Simulation summary

Compound	Case	Method	Remark	Result
amorphous InGaZnO₄ with 6.9 OH/nm²	reaction O-H* + Hf(OtBu)4 → O-Hf(OtBu)3* + tBuOH (Hf(OtBu)4 = tetrakis(tert-butoxo)hafnium), 2.33 nm² cell, gas at 10 Pa	transition-state theory on HSE06-D3(BJ)//r2SCAN+rVV10	r2SCAN+rVV10 missed its lab check on sticking probabilities; includes a rearrangement of the surface; one patch of a glass that a learned potential made; the adsorbed molecule has a nearly broken bond; the slab has a lower form	common logarithm of the net per-site reaction rate in s⁻¹ at 150 °C, competition from other reactions ignored 4.1; common logarithm of the net per-site reaction rate in s⁻¹ at 250 °C, competition from other reactions ignored 4.0; common logarithm of the net per-site reaction rate in s⁻¹ at 350 °C, competition from other reactions ignored 4.0; common logarithm of the net per-site reaction rate in s⁻¹ at 450 °C, competition from other reactions ignored 4.0
amorphous HfO₂ with 6.7 OH/nm²	reaction O-H* + Y(MeCp)3 → O-Y(MeCp)2* + MeCpH (Y(MeCp)3 = tris(methylcyclopentadienyl)yttrium) at a full inhibitor layer of butanethiol (bound by BuSH + OH* → C4H9S* + H2O; 3.3 per nm²), less one molecule per cell,, 1.19 nm² cell, gas at 10 Pa	transition-state theory on optB88-vdW//r2SCAN+rVV10	not checked against measurements; an unconfirmed saddle; one patch of a glass that a learned potential made; the separated products may be too high; with estimated vibrations	common logarithm of the net per-site reaction rate in s⁻¹ at 150 °C, competition from other reactions ignored 3.6; common logarithm of the net per-site reaction rate in s⁻¹ at 250 °C, competition from other reactions ignored 4.1; common logarithm of the net per-site reaction rate in s⁻¹ at 350 °C, competition from other reactions ignored 4.0
clean (110) facet of W	reaction HfCl4 → HfCl3* + Cl* at a full inhibitor layer of octylphosphonic acid (bound by OctPO3H2 → PC8H18O3* + ½ H2; 5.4 per nm²), less one molecule per cell,, 1.48 nm² cell, gas at 10 Pa	transition-state theory on optB88-vdW//r2SCAN+rVV10	not checked against measurements; a structure isn't fully relaxed; an upper limit; from a constrained structure, not a true saddle; the final products' energy is unknown; the reference layer relaxed to a lower form; the top may be a constrained point on the way into the layer; the true top may be higher; with estimated vibrations	common logarithm of the net per-site reaction rate in s⁻¹ at 150 °C, competition from other reactions ignored -20.4; common logarithm of the net per-site reaction rate in s⁻¹ at 250 °C, competition from other reactions ignored -16.7; common logarithm of the net per-site reaction rate in s⁻¹ at 350 °C, competition from other reactions ignored -14.1
hydroxylated wurtzite ZnO(0001), with 5.6 bridging OH per nm²	reaction O-H* + Hf(NMe2)4 → O-Hf(NMe2)3* + HNMe2 (Hf(NMe2)4 = tetrakis(dimethylamido)hafnium) at a full inhibitor layer of aniline (bound by aniline + OH* → C6H6N* + H2O; 4.9 per nm²), less one molecule per cell,, 1.44 nm² cell, gas at 10 Pa	transition-state theory on HSE06-D3(BJ)//r2SCAN+rVV10	not checked against measurements; from a constrained structure, not a true saddle; its electronic state is in doubt; the final products' energy is unknown; the polar slab has an unscreened field; with estimated vibrations	common logarithm of the net per-site reaction rate in s⁻¹ at 150 °C, competition from other reactions ignored -47.3; common logarithm of the net per-site reaction rate in s⁻¹ at 250 °C, competition from other reactions ignored -39.7; common logarithm of the net per-site reaction rate in s⁻¹ at 350 °C, competition from other reactions ignored -34.5
TiN(100) (clean surface)	reaction [C4H10N]* + MoO2Cl2 → Cl* + [C4H10N]MoO2Cl* at a full inhibitor layer of butylamine (bound by BuNH2 → C4H10N* + ½ H2; 5.6 per nm²), less one molecule per cell,, 1.78 nm² cell, gas at 10 Pa	transition-state theory on rev-vdW-DF2//r2SCAN+rVV10	not checked against measurements; from a constrained structure, not a true saddle; in the adsorbed product the ligand only bridges to the surface; no saddle was found; the product can fall back, so it assumes a further step that takes 1 s; the separated products may be too high; with estimated vibrations	common logarithm of the net per-site reaction rate in s⁻¹ at 250 °C, competition from other reactions ignored -1.5; common logarithm of the net per-site reaction rate in s⁻¹ at 400 °C, competition from other reactions ignored -1.2; common logarithm of the net per-site reaction rate in s⁻¹ at 550 °C, competition from other reactions ignored -1.0
amorphous Al₂O₃ with 7.2 OH/nm²	reaction Si2H6 → SiH2(SiH3)* + H* (with one of the surface's OH pulled off it and onto the Si, so that the unit has no bond to the surface), 1.11 nm² cell, gas at 10 Pa	transition-state theory on HSE06-D3(BJ)//r2SCAN+rVV10	r2SCAN+rVV10 missed its lab check on sticking probabilities; a lower path may exist; a product has no bond to the surface, and might desorb; includes a surface proton's move; one patch of a glass that a learned potential made; the product can fall back, so it assumes a further step that takes 1 s; the saddle may be that of another motion; the slab has a lower form; with estimated vibrations	common logarithm of the net per-site reaction rate in s⁻¹ at 150 °C, competition from other reactions ignored -9.4; common logarithm of the net per-site reaction rate in s⁻¹ at 250 °C, competition from other reactions ignored -10.2; common logarithm of the net per-site reaction rate in s⁻¹ at 350 °C, competition from other reactions ignored -10.7; common logarithm of the net per-site reaction rate in s⁻¹ at 450 °C, competition from other reactions ignored -11.1
clean (0001) facet of Ru	reaction [C4H9S]* + AlEt3 → Et* + [C4H9S]AlEt2 (AlEt3 = triethylaluminium) at a full inhibitor layer of butanethiol (bound by BuSH → C4H9S* + ½ H2; 5.7 per nm²), less one molecule per cell,, 1.57 nm² cell, gas at 10 Pa	transition-state theory on optB88-vdW//r2SCAN+rVV10	not checked against measurements; no saddle was found; the products lie above the transition state; with estimated vibrations	common logarithm of the net per-site reaction rate in s⁻¹ at 150 °C, competition from other reactions ignored -11.1; common logarithm of the net per-site reaction rate in s⁻¹ at 250 °C, competition from other reactions ignored -8.2; common logarithm of the net per-site reaction rate in s⁻¹ at 350 °C, competition from other reactions ignored -6.3
clean CoSi₂(111) surface with Si-Co-Si trilayer termination	reaction HfCl4 → HfCl3* + Cl* at a full inhibitor layer of butanethiol (bound by BuSH → C4H9S* + H*; 3.6 per nm²), 1.10 nm² cell, gas at 10 Pa	transition-state theory on optB88-vdW//r2SCAN+rVV10	not checked against measurements; an unconfirmed saddle; the product can fall back, so it assumes a further step that takes 1 s; with estimated vibrations	common logarithm of the net per-site reaction rate in s⁻¹ at 150 °C, competition from other reactions ignored -13.4; common logarithm of the net per-site reaction rate in s⁻¹ at 250 °C, competition from other reactions ignored -13.3; common logarithm of the net per-site reaction rate in s⁻¹ at 350 °C, competition from other reactions ignored -13.3
NH₂/NH-terminated amorphous Si₃N₄ (4.3 NH₂/nm², 4.3 NH/nm²)	reaction [C5H7O2]* + Ru(C6H6)(chd) → [C5H7O2]Ru(C6H6)* + chd (Ru(C6H6)(chd) = (benzene)(1,3-cyclohexadiene)ruthenium) at a full inhibitor layer of acetylacetone (enol) (bound by Hacac + NH2* → C5H7O2* + NH3; 3.4 per nm²), 1.16 nm² cell, gas at 10 Pa	transition-state theory on optB88-vdW//r2SCAN+rVV10	not checked against measurements; from a constrained structure, not a true saddle; its edge-sharing tetrahedra may be unusually reactive; one patch of a glass that a learned potential made; the products lie above the transition state; the slab has a lower form; with estimated vibrations	common logarithm of the net per-site reaction rate in s⁻¹ at 150 °C, competition from other reactions ignored -26.1; common logarithm of the net per-site reaction rate in s⁻¹ at 250 °C, competition from other reactions ignored -20.4; common logarithm of the net per-site reaction rate in s⁻¹ at 350 °C, competition from other reactions ignored -16.6
wz-CoO(0001) with 5.7 bridging OH nm⁻², as a model of the native oxide on cobalt	reaction [C2H5O]* + Hf(NMe2)4 → NMe2* + [C2H5O]Hf(NMe2)3 (Hf(NMe2)4 = tetrakis(dimethylamido)hafnium) at a full inhibitor layer of ethanol (bound by EtOH + OH* → C2H5O* + H2O; 5.7 per nm²), less one molecule per cell,, 1.40 nm² cell, gas at 10 Pa	transition-state theory on HSE06-D3(BJ)//r2SCAN+rVV10	not checked against measurements; from a constrained structure, not a true saddle; in the adsorbed product the ligand only bridges to the surface; other bonds change too; with estimated vibrations	common logarithm of the net per-site reaction rate in s⁻¹ at 150 °C, competition from other reactions ignored -11.5; common logarithm of the net per-site reaction rate in s⁻¹ at 250 °C, competition from other reactions ignored -10.3; common logarithm of the net per-site reaction rate in s⁻¹ at 350 °C, competition from other reactions ignored -9.5
Mo(110), with half a layer of O in threefold hollows (2×1)	reaction O-[C3H9Si]* + Hf(NMe2)4 → O-Hf(NMe2)3* + [C3H9Si]NMe2 (Hf(NMe2)4 = tetrakis(dimethylamido)hafnium) at a full inhibitor layer of (dimethylamino)trimethylsilane (bound by SiMe3(NMe2) → SiC3H9* + C2H6N*; 1.1 per nm²), 1.82 nm² cell, gas at 10 Pa	transition-state theory on rev-vdW-DF2//r2SCAN+rVV10	not checked against measurements; from a constrained structure, not a true saddle; other bonds change too; the top is only an upper limit; the top may be a constrained point on the way into the layer; with estimated vibrations	common logarithm of the net per-site reaction rate in s⁻¹ at 150 °C, competition from other reactions ignored -26.7; common logarithm of the net per-site reaction rate in s⁻¹ at 250 °C, competition from other reactions ignored -23.1; common logarithm of the net per-site reaction rate in s⁻¹ at 350 °C, competition from other reactions ignored -20.5
clean (111) facet of Cu	reaction [C4H9S]* + AlH3(NMe3) → H* + [C4H9S]AlH2(NMe3) (AlH3(NMe3) = trihydrido(trimethylamine)aluminium) at a full inhibitor layer of butanethiol (bound by BuSH → C4H9S* + ½ H2; 6.1 per nm²), less one molecule per cell,, 1.48 nm² cell, gas at 10 Pa	transition-state theory on r2SCAN+rVV10	not checked against measurements; from a constrained structure, not a true saddle; the top may be a constrained point on the way into the layer; with estimated vibrations	common logarithm of the net per-site reaction rate in s⁻¹ at 150 °C, competition from other reactions ignored -0.2; common logarithm of the net per-site reaction rate in s⁻¹ at 250 °C, competition from other reactions ignored -0.3; common logarithm of the net per-site reaction rate in s⁻¹ at 350 °C, competition from other reactions ignored -0.2